Simulation summary

| crystal | symmetry | system | method | result | measured |
|---|---|---|---|---|---|
| Zn9Ir2Sr | I41/amd | - | r²SCAN | theoretical density 9.10 g cm⁻³; E_compound − E_competing phases -5 meV/atom; cohesive energy of the solid 2.73 eV per atom; electronic DOS g(E_F) 0.37 per eV per atom | - |
| Sn4Rh4Ca3 | I-43m | - | r²SCAN | theoretical density 6.57 g cm⁻³; E_compound − E_competing phases 19 meV/atom; cohesive energy of the solid 4.42 eV per atom; electronic DOS g(E_F) 0.41 per eV per atom | - |
| HgNi2Y6 | Immm | - | r²SCAN | theoretical density 6.23 g cm⁻³; E_compound − E_competing phases 10 meV/atom; cohesive energy of the solid 4.16 eV per atom; electronic DOS g(E_F) 0.94 per eV per atom | - |
| Be2Pd | Fddd | - | r²SCAN | theoretical density 6.69 g cm⁻³; E_compound − E_competing phases 33 meV/atom; cohesive energy of the solid 4.31 eV per atom; electronic DOS g(E_F) 0.20 per eV per atom | - |
| CaPtF6 | R-3 | - | r²SCAN | theoretical density 4.95 g cm⁻³; E_compound − E_competing phases -96 meV/atom; cohesive energy of the solid 4.22 eV per atom | density = 4.86 g/cm³ (LiSbF6 type, powder) |
| Li12Fe4TaO3(HPO4)3(PO4)4(OH) | P1 | - | r²SCAN+U | theoretical density 3.45 g cm⁻³; E_compound − E_competing phases 66 meV/atom | - |
| Sr15Cu8SnO24 | P1 | - | r²SCAN+U | theoretical density 5.54 g cm⁻³; E_compound − E_competing phases 67 meV/atom | - |
| BaSc2(SeO3)4 | P-1 | - | r²SCAN | theoretical density 4.05 g cm⁻³; E_compound − E_competing phases -22 meV/atom; cohesive energy of the solid 4.83 eV per atom | - |
| SrP3 | C2/m | - | r²SCAN | theoretical density 3.34 g cm⁻³; E_compound − E_competing phases -34 meV/atom; cohesive energy of the solid 3.77 eV per atom | - |
| Hg2Ag5Mg | Pbam | - | BEEF-vdW | theoretical density 10.04 g cm⁻³; E_compound − E_competing phases 96 meV/atom; electronic DOS g(E_F) 0.30 per eV per atom | - |
| Cu4Y4K2Se9 | C2/m | - | r²SCAN+rVV10 | theoretical density 5.21 g cm⁻³; E_compound − E_competing phases 6 meV/atom; cohesive energy of the solid 4.67 eV per atom | - |
| Ag2CdGeTeSe3 | Cm | - | r²SCAN+rVV10 | theoretical density 5.83 g cm⁻³; E_compound − E_competing phases 37 meV/atom; cohesive energy of the solid 3.07 eV per atom | - |
| Pb2O3 | P21/c | - | r²SCAN+rVV10 | theoretical density 10.01 g cm⁻³; E_compound − E_competing phases -5 meV/atom; cohesive energy of the solid 4.10 eV per atom | density = 10.05 g/cm³ (monoclinic) |
| In2Cr3O8 | C2/m | - | r²SCAN+rVV10 | theoretical density 5.95 g cm⁻³; E_compound − E_competing phases 24 meV/atom; cohesive energy of the solid 5.21 eV per atom | - |
| BiErO3 | R3c | - | r²SCAN | theoretical density 9.11 g cm⁻³; E_compound − E_competing phases 42 meV/atom | - |
| La3Zn11 | Immm | - | r²SCAN+rVV10 | theoretical density 7.11 g cm⁻³; E_compound − E_competing phases 22 meV/atom; cohesive energy of the solid 2.58 eV per atom; electronic DOS g(E_F) 0.48 per eV per atom | - |
| SnIn4Zn7Ag4Te16 | P1 | spin-restricted | HSEsol | theoretical density 5.89 g cm⁻³ | - |
| NaNdSe2O8 | P-1 | - | r²SCAN | theoretical density 4.47 g cm⁻³; E_compound − E_competing phases -44 meV/atom | - |
| Th3SmN4 | R-3m | - | r²SCAN | theoretical density 11.00 g cm⁻³; E_compound − E_competing phases 5 meV/atom; electronic DOS g(E_F) 0.35 per eV per atom | - |
| AlIr2Mg | Fm-3m | - | r²SCAN | theoretical density 13.02 g cm⁻³; E_compound − E_competing phases 6 meV/atom; cohesive energy of the solid 5.65 eV per atom; electronic DOS g(E_F) 0.23 per eV per atom | - |
| Sc2AsSe | R-3m | - | r²SCAN | theoretical density 4.93 g cm⁻³; E_compound − E_competing phases 6 meV/atom; cohesive energy of the solid 5.12 eV per atom; electronic DOS g(E_F) 0.42 per eV per atom | - |
| GaMn6ZrSi5 | P-6m2 | - | r²SCAN | theoretical density 6.08 g cm⁻³; E_compound − E_competing phases 61 meV/atom; cohesive energy of the solid 4.32 eV per atom; electronic DOS g(E_F) 0.21 per eV per atom | - |
| AlB2-type YB2 | - | - | r²SCAN+rVV10 | theoretical density 5.06 g cm⁻³; E_compound − E_competing phases -20 meV/atom; cohesive energy of the solid 6.30 eV per atom; electronic DOS g(E_F) 0.29 per eV per atom | density = 5.07 g/cm³ (AlB2 type, calculated from lattice constants, X-ray density) |
| Fr3As2Cl9 | Pnma | - | r²SCAN | theoretical density 4.24 g cm⁻³; E_compound − E_competing phases 5 meV/atom | - |
| AlAu15Ag40 | P1 | - | r²SCAN | theoretical density 12.48 g cm⁻³; E_compound − E_competing phases 21 meV/atom; cohesive energy of the solid 3.08 eV per atom; electronic DOS g(E_F) 0.26 per eV per atom | - |
| Ne63Li | Fm-3m | - | r²SCAN | theoretical density 1.71 g cm⁻³; E_compound − E_competing phases 31 meV/atom; cohesive energy of the solid 0.03 eV per atom | - |
| ε-FeSi-type NiSi | - | - | r²SCAN | theoretical density 6.49 g cm⁻³; E_compound − E_competing phases 108 meV/atom; cohesive energy of the solid 5.01 eV per atom; electronic DOS g(E_F) 0.31 per eV per atom | NiSi (Pnma): density = 5.99 g/cm³ |
| In3Cd2Co2Zr4 | P2/m | - | r²SCAN | theoretical density 7.88 g cm⁻³; E_compound − E_competing phases 38 meV/atom; cohesive energy of the solid 4.09 eV per atom; electronic DOS g(E_F) 0.58 per eV per atom | - |
| TmPd15In4 | P4/mmm | - | r²SCAN | theoretical density 11.46 g cm⁻³; E_compound − E_competing phases 25 meV/atom; electronic DOS g(E_F) 0.70 per eV per atom | - |
| SnCdAg2Te4 | I-4 | - | r²SCAN+rVV10 | theoretical density 5.96 g cm⁻³; E_compound − E_competing phases 21 meV/atom; cohesive energy of the solid 2.87 eV per atom | - |
| BeCdSi2P4 | I-4 | - | r²SCAN+rVV10 | theoretical density 3.34 g cm⁻³; E_compound − E_competing phases 46 meV/atom; cohesive energy of the solid 3.95 eV per atom | - |
| InSc4N3 | P63/mmc | - | r²SCAN | theoretical density 4.93 g cm⁻³; E_compound − E_competing phases -2 meV/atom; cohesive energy of the solid 5.88 eV per atom; electronic DOS g(E_F) 0.24 per eV per atom | - |